GaInSSe (R3m, rhombohedral), +3% uniaxial strain along [11-20], other dimensions held by MACE-MPA-0+D3(BJ) (machine-learned potential) => strain energy per atom 5.886 meV per atom, longitudinal stress in uniaxial tension (+) or compression (−) 2.327 GPa